Computed values

1. wurtzite GaN [P63mc], Mn on Ga's site, charge -1, spin 5/2, about C3v symmetry, nucleus: Ga with 4 N at 1.91 to 1.97 Å, 3.18 Å from the atom with the most spin, mean of 3 alike: DD-PBE0 on HSE06 geometries nuclear quadrupole coupling constant (NQCC) of gallium-69 -12.2 MHz, atomic spin population (Voronoi partitioning) 0.008 electrons